Simulation summary

Q: What does vdW-DF-cx give for monoclinic BaSr₂TeSe₂ (space group Cc)?
A: The mh* (harmonic average over directions) is 0.410 m_e.

Q: What does r2SCAN give for tetragonal CsNaZn₂AsP (space group P4mm) (1:1 superlattice)?
A: The mh* (harmonic average over directions) is 0.439 m_e.

Q: What does PBEsol give for monoclinic SrY₂Se₂S₂ (space group P2/m) (1:1 superlattice) (remark: doubtful)?
A: The mh* (harmonic average over directions) is 0.504 m_e.

In experiments on ZnS (F-43m), the hole mass is 0.59 m_e (zincblende, 300 K).
Q: What does TM give for cubic zinc sulfide?
A: The mh* (harmonic average over directions) is 0.382 m_e.

Q: What does LDA give for orthorhombic CsRbCaMgSb₂ (space group Pmm2) (1:1 superlattice) (remark: doubtful)?
A: The mh* (harmonic average over directions) is 0.811 m_e.

Task: estimate the PBEsol result for rhombohedral Cs₂SnGeI₆ (space group R3m) (2:2 superlattice) (remark: doubtful: the gap is so narrow that the bands may be inverted).
Answer: mh* (harmonic average over directions) 0.022 m_e

Task: estimate the r2SCAN result for orthorhombic Ga₄Se₄TeS (space group Pmm2) (2:2 superlattice).
Answer: mh* (harmonic average over directions) 0.555 m_e and median energy of optical transitions 5.590 eV

Task: estimate the PBEsol result for monoclinic Sc₂C₃N₆ (space group C2/m).
Answer: mh* (harmonic average over directions) 1.118 m_e and median energy of optical transitions 5.383 eV

Task: estimate the LAK result for PbZrO3 (space group Amm2).
Answer: mh* (harmonic average over directions) 0.629 m_e

Q: What does PBEsol give for rutile tin dioxide?
A: The mh* (harmonic average over directions) is 1.393 m_e.

Q: What does PBEsol give for monoclinic In₃GaTeSeS₂ (space group Pm) (3:3 superlattice)?
A: The mh* (harmonic average over directions) is 0.802 m_e.

Q: What does LDA give for orthorhombic BaCaMg₄Sb₄ (space group Cmmm) (1:1 superlattice) (remark: doubtful: the gap is so narrow that the bands may be inverted)?
A: The mh* (harmonic average over directions) is 0.344 m_e.